DD-RSH-CAM run on KAlS2 (#5) finished: calculated widest gap near the Fermi level = 5.998 eV, calculated gap between filled and empty levels = 5.998 eV
r2SCAN run on YPt2Cu2 (#139) finished: density of states within about 0.4 eV of the Fermi level = 0.320 states/eV per atom
HSE12 run on La2AsTe (#166), (11-20) slab, 11.0 Å film finished: work function = 2.63 eV
LDA run on Ir2Sn3 (#15), (010) slab, 9.0 Å film finished: density of states within about 0.2 eV of the Fermi level = 0.341 states/eV per atom
LAK run on SrClBr (#6) finished: calculated widest gap near the Fermi level = 5.394 eV, calculated gap between filled and empty levels = 5.394 eV
PBEsol run on Ba3In2O4S2 (#139), (101) slab, 8.4 Å film finished: calculated smallest direct gap = 0.584 eV
r2SCAN run on LiCu2Si (#225), (110) slab, 4.0 Å film (remark: doubtful) finished: density of states within about 0.2 eV of the Fermi level = 0.258 states/eV per atom
LDA run on NaLi4NBr2 (#166), (11-20) slab, 5.7 Å film finished: ionization potential = 3.69 eV
r2SCAN run on In4NP2As (Pm) finished: lattice constant a = 7.013 Å, lattice constant b = 4.048 Å, lattice constant c = 7.037 Å
GFN1-xTB (tight binding) run on Ti2O3 (#71) finished: density of states within about 0.4 eV of the Fermi level = 1.373 states/eV per atom
PBEsol run on Co2Ga3Sn (Fmm2) finished: energy of formation = -0.23 eV per atom
LAK run on Ta2Nb2C5 (#8) (remark: doubtful: it includes the strain energy of another functional's geometry) finished: energy of mixing from Ta4C5 and Nb4C5 in the I4/m structure = 0.915 meV/atom